[r²SCAN] La5MgIn4 in P4/mmm: average net Bader charge per La atom = 1.12 e, average net Bader charge per Mg atom = -0.54 e, average net Bader charge per In atom = -1.26 e